W2MoS5Te [P3m1], neutral S vacancy (site 3 of 5), 36-atom cell, from the pure elements
functional: r²SCAN+rVV10
remark: doubtful: it includes the strain energy of another functional's geometry
defect formation energy: 3.8 eV

Sn3Sb2As [I4/mmm], neutral Sb vacancy, 30-atom cell, from the pure elements
functional: HSE06 hybrid DFT
remark: doubtful: it includes the strain energy of another functional's geometry
defect formation energy: 0.8 eV

MnPd6Bi [P4/mmm], neutral Pd vacancy (next to 4 Bi and 8 Pd), 32-atom cell, from the pure elements
functional: HSE06 hybrid DFT
remark: doubtful: it includes the strain energy of another functional's geometry
defect formation energy: 0.8 eV

orthorhombic Cr5V3 [Cmmm], neutral vanadium-on-chromium antisite (site 3 of 3), supercell of 32 atoms, under vanadium-rich conditions
functional: HSE06 hybrid DFT
remark: doubtful: it includes the strain energy of another functional's geometry
defect formation energy: 0.0 eV

rhombohedral Ni4Sc3Y [R-3m], neutral V_Y, 32 atoms per supercell, pure elements as reference
functional: AM05
remark: doubtful: it includes the strain energy of another functional's geometry
defect formation energy: 3.5 eV

rhombohedral Al3CuNi [R3m], neutral V_Al (next to 6 Al, 3 Cu and 3 Ni), 35 atoms per supercell, pure elements as reference
functional: r2SCAN meta-GGA
defect formation energy: 1.7 eV

Nb2W3Mo2 [R-3m], neutral W vacancy (next to 6 Mo and 2 W), 28-atom cell, from the pure elements
functional: HSE06 hybrid DFT
remark: doubtful: it includes the strain energy of another functional's geometry
defect formation energy: 5.7 eV

CsKMg2Sb2 [P4mm], neutral Cs vacancy, 24-atom cell, from the pure elements
functional: r2SCAN meta-GGA
defect formation energy: 2.1 eV

orthorhombic Al7GaN8 [Amm2], neutral V_Ga, 64 atoms per supercell, pure elements as reference
functional: LAK
remark: doubtful: it includes the strain energy of another functional's geometry
defect formation energy: 6.2 eV

Zn4SeTe3 [P3m1], neutral Te-on-Se antisite, 32-atom cell, from the pure elements
functional: DFT (PBEsol)
defect formation energy: 0.4 eV

TaNb4Ga3 [C2/c], neutral Ta vacancy, 32-atom cell, from the pure elements
functional: r²SCAN+SOC
remark: doubtful: it includes the strain energy of another functional's geometry
defect formation energy: 2.5 eV

Hf4TaSSe9 [P1], neutral Se vacancy (site 9 of 9), 30-atom cell, from the pure elements
functional: TM
remark: doubtful: it includes the strain energy of another functional's geometry
defect formation energy: 3.2 eV

orthorhombic MnCaBaTe3 [Cmcm], neutral Ca_Ba, 36 atoms per supercell, pure elements as reference
functional: HSE06 hybrid DFT
remark: not the ground state
defect formation energy: 1.1 eV

cubic YBaB12 [Fm-3m], neutral V_Y, 56 atoms per supercell, pure elements as reference
functional: r²SCAN+D3(BJ)
defect formation energy: 4.3 eV

rhombohedral Al3InAs3Sb [R3m], neutral As_i, 32 atoms per supercell, pure elements as reference
functional: optB88-vdW
remark: doubtful: it includes the strain energy of another functional's geometry
defect formation energy: 3.3 eV

orthorhombic PtIr5W2 [Amm2], neutral V_W (site 2 of 2), 32 atoms per supercell, pure elements as reference
functional: MACE-MPA-0 (machine-learned potential)
defect formation energy: 2.6 eV